DFT results

Formula, Space group, System, Method, Remark, Harmonic wavenumber [cm-1]
monoclinic HfO2, P21/c, "B on the Hf site, charge -1, C1 symmetry, local vibrational mode: the 3rd highest of 3, mostly of atoms other than the defect's B", RPBE at r2SCAN's lattice, "its lab check passed, but had no case like this", 955